Li2TaAsO6 (P4/m), on the lattice of Li2TaNbO6 / HSE06 / calculated band-gap energy 1.40 eV